Simulation summary

Formula & System & Functional & Remark & Result \\
\hline
reaction of gaseous RuCl4 with 7/6 Al(CH3)3(g) to give solid RuAl, 1/6 AlCl3(g) and 7/2 CH3Cl(g) & - & RPBE//rev-vdW-DF2 & this method missed its lab check, putting depositions too far uphill & electronic reaction energy -2.65 eV; reaction free energy with each gas at 1 bar (200 °C) -3.09 eV; reaction free energy with each gas at 1 bar (300 °C) -3.20 eV; reaction free energy with each gas at 1 bar (400 °C) -3.29 eV \\
amorphous indium zinc oxide with an atomic In:Zn ratio of 1:3 & Zn atom (with a share of the trapped electrons; neighbours O at 1.98, 1.98 and 2.00 Å; nearest metal In at 2.82 Å; 3.89 Å from the defect) at interstitial H (charge -1; as a hydroxyl; nearest metals Zn at 2.4 Å, Zn at 2.7 Å, Zn at 2.7 Å, In at 2.8 Å and In at 2.9 Å) & HSE06 on r2SCAN geometries & such values missed their lab check; a learned potential made the glass; it may ionize in a larger cell; metals trap two of the electrons, and in HSE06 such forms are almost never as stable as charge +1; includes a lasting rearrangement of the glass & quadrupole coupling C_Q of ⁶⁷Zn 18.8 MHz; field-gradient asymmetry η 0.75 \\
face-centered cubic platinum & diffusion of the Ni$_{Pt}$-V$_{Pt}$ complex, path: the lowest for long-range travel & PBEsol & a rival form or path lies close; this method missed its lab check & lowest principal value of the saddle's elastic dipole less the ground state's orientation average (positive if it expands the crystal) 0.2 eV; middle principal value of the saddle's elastic dipole less the ground state's orientation average (positive if it expands the crystal) 1.0 eV; highest principal value of the saddle's elastic dipole less the ground state's orientation average (positive if it expands the crystal) 8.8 eV \\
the gas-phase abstraction IrH(CO)4 + Cl → Ir(CO)4 + HCl & - & ωB97M-V//ωB97X-D3(BJ) & - & Eckart tunneling factor at the highest transition state (100 °C) 1; Eckart tunneling factor at the highest transition state (200 °C) 1; Eckart tunneling factor at the highest transition state (300 °C) 1; Eckart tunneling factor at the highest transition state (400 °C) 1 \\
H$_{3}$PO$_{4}$-mediated Si–O bond scission in the SiO$_{2}$ model cluster Si(OSiH$_{3}$)F$_{2}$-OSiH$_{3}$ in water & extra explicit waters: 4, etchant: 1 M, mechanism: associative & ωB97M-V/SMD//B3LYP-D4 & this method missed its lab check & Gibbs energy barrier at 25 °C (largest rise from the reactants or any minimum reached first) 55.5 kJ/mol; log10 of the Eyring rate per bond in s⁻¹ (25 °C, 1 mol/L of etchant) 3.1; log10 of the second-order Eyring rate constant per bond in L mol⁻¹ s⁻¹ (25 °C, dilute limit) 3.1 \\
zincblende gallium phosphide & arsenic on the gallium site (AsGa), neutral charge state & PBEsol (partly with r2SCAN force constants) + T-matrix & not checked against measurements; from a small supercell, whose images affect the defect strongly; the force constants are rough & lowest resonant phonon-scattering frequency (sharp or broad, from the scattering phase shifts) 1.9 THz \\
4H-silicon carbide & zinc on the silicon site (ZnSi), polytype 4H, site Si_h, q = -1, unpaired electrons: 1, N$_{def}$ = 1E20 cm^-3, carrier scattering excluded, direction-averaged & HSE06 (partly with r2SCAN force constants) + T-matrix and Boltzmann transport & the same calculation in r2SCAN missed its lab check on dopants that give free carriers; leaves out scattering by the defect's spin or reorientation; rough, as its electronic state depends on the k-points & lattice thermal conductivity at 300 K (with only the defect's mass change) 265 W/(m K) \\
aqueous conversion of [Ce(C9H6NO)(H2O)6]²⁺ (square antiprismatic, doublet, ligand bound by 1 phenolic O and 1 ring N) to [Ce(C9H6NO)(H2O)8]²⁺ (tricapped trigonal prismatic, doublet, ligand bound by 1 phenolic O) & balanced by liquid water; ligand, in any protonation state: 8-hydroxyquinolinate & PBE0-D3(BJ)/SMD//B3LYP-D4 with no outer waters & not checked against measurements & standard Gibbs energy change at 25 °C 25.2 kJ/mol \\